Computed values

formula, symmetry, functional, V/N [A^3/atom]
tetragonal Bi2PbLa, "P4/mmm, #123", MS-PBEl, 30.6